DFT results

Si-site Mn at the (113) twin boundary in the C54 phase of TiSi₂, substituting for Si 1.8 Å from the boundary plane, one solute atom per 0.72 nm², with a the shortest axis and c the longest; DFT (r2SCAN) (remark: not checked against measurements); energy change on moving the solute from a substitutional site in bulk TiSi₂ to the segregation site -0.74 eV
Mn substituting for Ti at the coincidence interface of C54 TiSi2(001) with two sheets of graphene, substituting on the most compressed Ti site, one solute atom per 0.59 nm², matched at 1:4 surface cells, rotated by 0.1°, graphene strained by -2.8% and -3.4%, with a the shortest axis and c the longest; r2SCAN+rVV10 (remark: not checked against measurements; an idealized interface, with no sites tried inside the graphene); energy change on moving the solute from a substitutional site in bulk TiSi₂ to the segregation site -0.08 eV
Ti→P substitution at the coincident-site-lattice interface of C54 TiSi₂(001) and TiN(111) with N termination, one solute atom per 1.38 nm², matched at 7:19 surface cells, rotated by 4.2°, TiN strained by -3.1% and -3.6%, with a the shortest axis and c the longest; RPBE (remark: not checked against measurements; an idealized interface, with no sites tried inside the TiN; the solute relaxes over 1 Å off that site); ΔE_seg for the lowest-energy segregation site, bulk TiSi₂ substitutional reference (negative = attractive) -1.65 eV
Mn substituting for Ti at the coincidence interface of C54 TiSi2(001) with bcc Ta(110), substituting on the most open Ti site, one solute atom per 1.18 nm², matched at 6:15 surface cells, rotated by 10.7°, Ta strained by 1.6% and 0.2%, with a the shortest axis and c the longest; DFT (r2SCAN) (remark: not checked against measurements; an idealized interface, with no sites tried inside the Ta); energy change on moving the solute from a substitutional site in bulk TiSi₂ to the segregation site -0.67 eV